Interstitial nitrogen diffusion in Si₂Ta (#180) (highest-energy TS for 3D migration, N coordination: 3 Si + 1 Ta) was studied in r²SCAN, where its minimum N-Si distance equals 1.74 Å, its minimum N-Ta distance equals 2.01 Å, its distance from N to the nearest ideal Si lattice site equals 1.32 Å and its jump length λ of the nitrogen atom equals 1.85 Å.